DFT results

| crystal | case | functional | remark | stable charge state across the GaAs band gap [e] |
|---|---|---|---|---|
| As dangling bond (backed by two Ga and one Al) with added SH near the interface of Al2O3 on As-terminated GaAs(001) | in the GaAs layer, 1.0 Å from its lower arsenic-terminated (001) boundary with Al$_{2}$O$_{3}$ (interface 2) | HSE06 hybrid DFT | one site in one model; shallow levels aren't counted; a lower structure may be missing; the passivant also bonds to other atoms | 0.00 |